Crystal & Space group & Case & Method & Result \\
\hline
Ru3NiSi4 & Pm & -3.6% biaxial strain in the (100) plane & PBEsol+SOC & density of states within about 0.2 eV of the Fermi level 0.370 states/eV per atom \\
K6Si2O7 & P2_1/c & - & HSE03 & theoretical band gap 4.99 eV \\
In4TeSe2S & P3m1 & - & PBE+D3(BJ) & formation energy -0.43 eV/atom \\
Mg5HgSTe2Se3 & Cm & +1.2% biaxial strain in the (100) plane & GGA-PBEsol & hole mass (harmonic mean over directions) 0.405 m_e; energy relative to the unstrained cell 1.370 meV/atom; mean in-plane stress, positive in tension 0.663 GPa \\